Simulation summary

PET-OMat-S (machine-learned potential) gives Au2CoNiSn4 (P2/m, monoclinic) (remark: without LO-TO splitting) a highest zone-center phonon frequency of 226 cm⁻¹.
rev-vdW-DF2 gives CdCl2-type Cl2Co (under biaxial strain of -2.25% in the (0001) plane, other dimensions fixed) (remark: without LO-TO splitting) a highest zone-center phonon frequency of 265 cm⁻¹.
rev-vdW-DF2 predicts that AsPSnZn (Pmm2, orthorhombic) (-1% axial strain in the [010] direction) (remark: without LO-TO splitting) has a highest zone-center phonon frequency of 299 cm⁻¹.
MACE-MPA-0+D3(BJ) (machine-learned potential) predicts that β-AlGaO3 (under biaxial strain of +3.6% in the (010) plane, other dimensions fixed) (remark: without LO-TO splitting) has a highest zone-center phonon frequency of 709 cm⁻¹.